At the DFT (r2SCAN) level, an O atom (bonded to 1 In, 1 Ga and 1 Zn; 3.31 Å from the defect) at an O vacancy (charge +2; the missing O was bonded to 2 In, 1 Ga and 1 Zn; nearest metals Ga at 2.1 Å, In at 2.2 Å, In at 2.7 Å, Zn at 2.9 Å and Ga at 3.1 Å) in low-density amorphous InGaZnO$_4$ (4.75 g/cm³) (remark: not checked against measurements; a learned potential made the glass; includes a lasting rearrangement of the glass; without the cell's charged background, about 0.2 eV higher per unit of positive charge; with the core hole its sign may differ) shows an initial-state O 1s binding-energy shift (relative to its element's mean in the defect-free film) of 0.55 eV and an initial-state O 1s binding-energy shift (relative to the same atom without the defect) of 0.30 eV.